Simulation summary

At the r²SCAN level, NiIr2O6 (P4_2/mnm) shows a calculated band gap of 0.0 eV.
At the evGW0 level, InGaSe3 (R3m) shows a calculated band gap of 1.6 eV.